Simulation summary

At the vdW-DF3-opt1 level, the (100) surface plane of tetragonal ScRuPtSn [I4̄m2, No. 119] (6.4 Å film) shows a work function of 4.2 eV.
According to DFT-r2SCAN, the (100) surface plane of tetragonal NiCu₂Al [I4̄m2, No. 119] (7.2 Å film) has a work function of 4.6 eV.
At the DFT (LDA) level, an Ag_Mn center in a sheet of Ca₂MnI₆ (1 in 4) shows a work function of 6.4 eV.
At the TASK level, the (100) surface plane of monoclinic RhIr₂Te₆ [C2/m, No. 12] (10.0 Å film) shows a work function of 4.6 eV.
At the DFT-PBEsol level, the (010) surface of Au3In2Sb [Cmcm] (7.4 Å film) shows a work function of 4.2 eV.
According to DFT-r2SCAN, the (010) surface plane of monoclinic Pd₄AuIn [C2/m, No. 12] (5.9 Å film) has a work function of 4.8 eV.
According to HISS, the (001) surface plane of orthorhombic EuIrSn₂ [Cmcm, No. 63] (3.7 Å film) has a work function of 4.3 eV.
According to DFT-PBEsol, the (11-20) surface of Pd3Ni4 [R3m] (5.2 Å film) has a work function of 4.8 eV.
At the optPBE-vdW level, a (110) film of Ca₅PdAu₄ (about 8 Å thick, with Ag for the outermost Au) shows a work function of 3.2 eV.
According to r²SCAN+rVV10, the (112̄0) surface plane of trigonal La₂Pt₃NiIn₂ [P3m1, No. 156] (9.1 Å film) has a work function of 3.6 eV.
At the DFT-PBEsol level, the (100) surface plane of tetragonal Hf₄Rh₃Zn [I4/mmm, No. 139] (6.9 Å film) (remark: doubtful: the cells may differ in a second way, such as a distortion that only some of them made, so their differences needn't come from the stated change) shows a work function of 4.2 eV.
At the DFT-HSE06 level, the (0001) surface plane of trigonal Pt₈Ag [P3̄1m, No. 162] (6.8 Å film) shows a work function of 6.0 eV.
According to DFT-PBEsol, the (100) surface plane of tetragonal AuSn₅Sb₄ [I4/mmm, No. 139] (8.5 Å film) has a work function of 4.7 eV.
At the DFT-PBEsol level, the (010) surface plane of monoclinic Ca₂Cu₂Sn [C2/c, No. 15] (5.6 Å film) shows a work function of 2.7 eV.
At the DFT-PBEsol level, the (101) surface plane of tetragonal Zr₄CuGa [P4/mcc, No. 124] (8.1 Å film) shows a work function of 3.7 eV.
At the DFT-r2SCAN level, the (100) surface of CaAg2Ge2 [I4/mmm] (4.3 Å film) shows a work function of 3.9 eV.
At the DFT-PBEsol level, the (100) surface plane of tetragonal Ni₆GeTe₂ [I4mm, No. 107] (3.7 Å film) shows a work function of 4.6 eV.
At the DFT-r2SCAN level, the (001) surface plane of TiNiSi-type MnCoGe (3.5 Å film) (remark: doubtful) shows a work function of 4.2 eV.
At the DFT-HSE06 level, a (11-20) film of LaFe2Si (about 8 Å thick (on the ordered crystal's own axes), with Mn for the outermost Fe) (remark: doubtful) shows a work function of 3.6 eV.
According to HISS, the (100) surface plane of monoclinic FePd₆Zn₅ [C2/m, No. 12] (13.0 Å film) has a work function of 4.6 eV.
At the DFT-r2SCAN level, the (010) surface plane of orthorhombic CaMgAuIn [Cmc2₁, No. 36] (10.4 Å film) shows a work function of 2.8 eV.
At the DFT-HSE06 level, the (101) surface plane of tetragonal Ti₃IrRh₂ [P4/mmm, No. 123] (8.4 Å film) shows a work function of 3.6 eV.
According to DFT (LDA), the (110) surface of PdAg2GaF6 [P-1] (12.9 Å film) (remark: doubtful: the cells may differ in a second way, such as a distortion that only some of them made, so their differences needn't come from the stated change) has a work function of 6.7 eV.
At the DFT-r2SCAN level, the (100) surface of VAu3 [P4/nmm] (9.3 Å film) shows a work function of 4.7 eV.
According to DFT-r2SCAN, the (100) surface plane of orthorhombic ZrTiN [Pmmn, No. 59] (9.5 Å film) has a work function of 2.9 eV.
At the DFT-HSE06 level, the (001) surface plane of tetragonal MnAlSi [P4/nmm, No. 129] (17.1 Å film) (remark: doubtful) shows a work function of 4.5 eV.
At the HISS level, the (100) surface plane of tetragonal Mo₄Cr₃ [I4/mmm, No. 139] (6.0 Å film) shows a work function of 3.7 eV.
According to WC, the (101̄0) surface plane of hexagonal TiNbAl [P6₃/mmc, No. 194] (7.9 Å film) has a work function of 4.0 eV.
According to HSEsol, the (110) surface of Ag2Cu3Al8 [Cmmm] (20.5 Å film) (remark: doubtful) has a work function of 4.5 eV.
At the DFT-r2SCAN level, the (110) surface plane of tetragonal Y₂NiIn [P4/mmm, No. 123] (9.6 Å film) shows a work function of 3.3 eV.
At the GAM level, the (110) surface plane of monoclinic Ta₂Se₃ [P2₁/m, No. 11] (11.9 Å film) shows a work function of 3.4 eV.
According to DFT-r2SCAN, the (112̄0) surface plane of rhombohedral CaYSeS [R3m, No. 160] (9.9 Å film) has a work function of 2.3 eV.